Simulation summary

HSE predicts that Ga on Al's site next to a vacancy of O in θ-Al2O3 (space group C2/m) (charge -1, spin 1/2, on the Al site with 4 O at a mean 1.77 Å and the O site with 3 Al at a mean 1.79 Å, about C1 symmetry, nucleus: Al with 3 O at 1.81 to 1.88 Å and 1 Ga at 2.42 Å, 2.99 Å from the atom with the most spin) (remark: the isotropic part lacks core polarization) has an aluminum-27 A-tensor principal value closest to zero of -15.8 MHz, an intermediate-magnitude principal value of the ²⁷Al hyperfine tensor of -18.0 MHz and a principal ²⁷Al hyperfine coupling of largest magnitude of 35.3 MHz.